Simulation summary

LDA predicts that alpha-Si$_3$N$_4$ [No. 159] has a lattice constant a of 7.738 Å, a lattice constant c of 5.608 Å, a density of 3.205 g/cm³, a mean distance to the nearest neighbour of 1.724 Å, a shortest distance from Si to its first shell of neighbours of 1.718 Å and a longest distance from Si to its first shell of neighbours of 1.745 Å. When it is measured, a = 7.759, c = 5.613 Å (α) and the density is 3184 kg/m³ (α). PBE+D3(BJ) gives β-GaSe [No. 194] a lattice constant a of 3.770 Å, a lattice constant c of 15.94 Å, a density of 5.034 g/cm³ and a mean distance to the nearest neighbour of 2.460 Å. Experimentally, it has a = 3.749, c = 15.907 Å and a density of 5.03 g/cm³ (hexagonal). LDA predicts that orthorhombic TaVS$_5$ [No. 25] (at 9 GPa) has a lattice constant a of 4.458 Å, a lattice constant b of 7.920 Å, a lattice constant c of 7.301 Å, a density of 5.052 g/cm³, a mean distance to the nearest neighbour of 2.231 Å and a shortest distance from V to its first shell of neighbours of 2.099 Å. PBE predicts that tetragonal Ba$_2$ZrTiO$_6$ [No. 99] (+3% isotropic strain within the (110) plane) has a lattice constant a of 4.179 Å, a lattice constant c of 8.492 Å, a density of 5.715 g/cm³, a mean distance to the nearest neighbour of 2.187 Å, a shortest distance from Zr to its first shell of neighbours of 2.035 Å and a longest distance from Zr to its first shell of neighbours of 2.415 Å. PBEsol predicts that ZrVN2 [P-6m2] (at 7.5 GPa) has a lattice constant a of 2.926 Å, a lattice constant c of 5.284 Å, a density of 7.214 g/cm³, a mean distance to the nearest neighbour of 2.110 Å and a mean distance from the V site to its 6 nearest neighbours of 2.073 Å. PBEsol gives tetragonal Ta$_3$SbO$_{10}$ [No. 99] (at 3 GPa) a lattice constant a of 5.262 Å, a lattice constant c of 9.267 Å, a density of 5.337 g/cm³, a mean distance to the nearest neighbour of 1.892 Å, a shortest distance from O to its first shell of neighbours of 1.850 Å and a longest distance from O to its first shell of neighbours of 1.924 Å. PBEsol gives rhombohedral ZnCdW$_2$O$_6$ [No. 155] a lattice constant a of 5.534 Å, a lattice constant c of 12.51 Å, a density of 9.628 g/cm³, a mean distance to the nearest neighbour of 2.028 Å, a shortest distance from Zn to its first shell of neighbours of 2.075 Å and a longest distance from Zn to its first shell of neighbours of 2.075 Å. PBEsol predicts that hexagonal NdFeNi$_4$ [No. 187] (at 4 GPa) has a lattice constant a of 4.831 Å, a lattice constant c of 3.878 Å, a density of 9.211 g/cm³, a mean distance to the nearest neighbour of 2.455 Å, a shortest distance from Ni to its first shell of neighbours of 2.388 Å and a longest distance from Ni to its first shell of neighbours of 2.416 Å. PBE+U gives orthorhombic TlNiHfF$_7$ [No. 63] a lattice constant a of 6.541 Å, a lattice constant b of 11.32 Å and a lattice constant c of 8.069 Å. PBEsol gives tetragonal Ba$_2$FeNbO$_6$ [No. 123] (remark: not the ground state) a lattice constant a of 3.991 Å, a lattice constant c of 8.242 Å, a density of 6.569 g/cm³, a mean distance to the nearest neighbour of 2.135 Å, a shortest distance from Fe to its first shell of neighbours of 1.996 Å and a longest distance from Fe to its first shell of neighbours of 2.165 Å. PBE gives monoclinic SnGe$_2$Si$_3$N$_8$ [No. 6] a lattice constant a of 7.858 Å, a lattice constant b of 3.068 Å, a lattice constant c of 7.995 Å, a density of 4.490 g/cm³, a mean distance to the nearest neighbour of 1.792 Å and a β of the conventional cell of 118.0 °. PBE+D3(BJ) gives trigonal WSSe [No. 164] a lattice constant a of 3.216 Å, a lattice constant c of 12.47 Å, a density of 8.769 g/cm³ and a mean distance to the nearest neighbour of 2.452 Å. PBEsol gives wurtzite InN [P63mc] (-1.2% biaxial strain in the (11-20) plane) a lattice constant a of 3.517 Å, a lattice constant c of 5.647 Å, a density of 6.990 g/cm³, a mean distance to the nearest neighbour of 2.147 Å, a shortest distance from In to its first shell of neighbours of 2.147 Å and a longest distance from In to its first shell of neighbours of 2.155 Å. Experiment gives unstrained InN (wurtzite, P63mc) a = 3.544 Å (300 K) and a density of 6810 kg/m³ (300 K). PBE+D3(BJ) gives rhombohedral MgAl$_2$S$_2$Se$_2$ [No. 166] (-2.4% isotropic strain within the (0001) plane) a lattice constant a of 3.694 Å, a lattice constant c of 37.80 Å, a density of 3.349 g/cm³, a mean distance to the nearest neighbour of 2.288 Å, a shortest distance from Mg to its first shell of neighbours of 2.529 Å and a longest distance from Mg to its first shell of neighbours of 2.529 Å. PBE predicts that rhombohedral Ga$_5$P$_3$As$_2$ [No. 160] (uniaxial strain ∥ [1$\bar{1}$00]: -3%) has a lattice constant a of 3.881 Å, a lattice constant c of 48.72 Å, a density of 4.547 g/cm³, a mean distance to the nearest neighbour of 2.391 Å, a shortest distance from P to its first shell of neighbours of 2.377 Å and a longest distance from P to its first shell of neighbours of 2.404 Å. PBEsol gives monoclinic FeCoB [No. 8] (uniaxial strain ∥ [010]: -0.8%) a lattice constant a of 7.087 Å, a lattice constant b of 4.111 Å, a lattice constant c of 7.003 Å, a density of 8.176 g/cm³, a mean distance to the nearest neighbour of 2.092 Å and a shortest distance from B to its first shell of neighbours of 2.028 Å. PBE+D3(BJ) gives bismoclite (BiOCl) (uniaxial strain ∥ [001]: +2%) a lattice constant a of 3.894 Å, a lattice constant c of 7.475 Å, a density of 7.629 g/cm³, a mean distance to the nearest neighbour of 2.575 Å, a shortest distance from O to its first shell of neighbours of 2.330 Å and a longest distance from O to its first shell of neighbours of 2.330 Å. As measured, unstrained BiOCl (bismoclite, P4/nmm) has a density of 7.72 g/cm³. As measured, unstrained BiOCl (tetragonal, P4/nmm) has a = 3.891, c = 7.369 Å. PBEsol predicts that tetragonal MgZn$_3$O$_4$ [No. 115] (uniaxial strain ∥ [110]: +3%) has a lattice constant a of 3.262 Å, a lattice constant c of 8.905 Å, a density of 4.989 g/cm³, a mean distance to the nearest neighbour of 1.973 Å, a shortest distance from O to its first shell of neighbours of 1.971 Å and a longest distance from O to its first shell of neighbours of 1.978 Å. PBEsol predicts that tetragonal RuCuAg [No. 107] has a lattice constant a of 2.621 Å, a lattice constant c of 12.05 Å, a density of 10.93 g/cm³, a mean distance to the nearest neighbour of 2.613 Å, a shortest distance from Ag to its first shell of neighbours of 2.621 Å and a longest distance from Ag to its first shell of neighbours of 2.860 Å. PBE predicts that TaMo [Cmmm] (+0.75% biaxial strain in the (100) plane) has a lattice constant a of 3.217 Å, a lattice constant b of 4.695 Å, a lattice constant c of 4.514 Å, a density of 13.49 g/cm³, a mean distance to the nearest neighbour of 2.772 Å and a shortest distance from Mo to its first shell of neighbours of 2.772 Å. r²SCAN predicts that orthorhombic GeO$_2$ [No. 56] (+3% isotropic strain within the (001) plane) has a lattice constant a of 5.121 Å, a lattice constant b of 9.036 Å, a lattice constant c of 8.478 Å, a density of 3.543 g/cm³, a mean distance to the nearest neighbour of 1.738 Å and a shortest distance from Ge to its first shell of neighbours of 1.726 Å. Measurements on unstrained GeO2 (amorphous, glass) find a density of 3.65 g/cm³. PBE+D3(BJ) predicts that monoclinic TaPt$_3$S$_2$Se$_6$ [No. 6] (-2% isotropic strain within the (010) plane) has a lattice constant a of 8.064 Å, a lattice constant b of 3.648 Å, a lattice constant c of 8.095 Å, a density of 9.179 g/cm³, a mean distance to the nearest neighbour of 2.455 Å and a shortest distance from Se to its first shell of neighbours of 2.473 Å. PBEsol predicts that Mg8S7Se [P3m1] (+0.5% uniaxial strain along [0001]) has a lattice constant a of 4.019 Å, a lattice constant c of 26.32 Å, a density of 2.245 g/cm³, a mean distance to the nearest neighbour of 2.456 Å, a shortest distance from S to its first shell of neighbours of 2.446 Å and a longest distance from S to its first shell of neighbours of 2.456 Å. PBE predicts that rhombohedral YSc$_2$GaN$_4$ [No. 160] (R3m ordering, 20% unlike pairs) has a lattice constant a of 3.248 Å, a lattice constant c of 31.18 Å, a density of 5.325 g/cm³ and a mean distance to the nearest neighbour of 2.259 Å.